| Crystal | Case | Method | Remark | Decimal log of the ratio of uptake rates on TiN(100) and on Al2O3 at 250 °C | Decimal log of the ratio of uptake rates on TiN(100) and on Al2O3 at 400 °C | Decimal log of the ratio of uptake rates on TiN(100) and on Al2O3 at 550 °C |
|---|---|---|---|---|---|---|
| bare TiN(100) versus amorphous Al2O3 with 7.2 OH per nm² | initial uptake of MoO2Br2 with no inhibitor, precursor at 10 Pa | transition-state theory on optB88-vdW//r2SCAN+rVV10 (no better than guessing on published processes) | r2SCAN+rVV10 missed its lab check on sticking probabilities; first steps on ideal surfaces, not a film's selectivity; one patch of a glass that a learned potential made; the slab has a lower form; this approach missed its lab check on selectivity; uptake on TiN(100) may be too high | 0.0 | 0.0 | 0.1 |